DFT results

Compound, Theory, Remark, Reaction enthalpy at 298 K [kJ mol⁻¹]
the gas-phase reaction AlBrCl2 → AlCl2 + Br, RPBE//PBE0-D3(BJ), not checked against measurements, 370.2
gas-phase reaction HfCl3(NEtMe) → HfHCl3 + MeN=CHMe, CCSD(T)//PBE0-D3(BJ), not checked against measurements, 217.1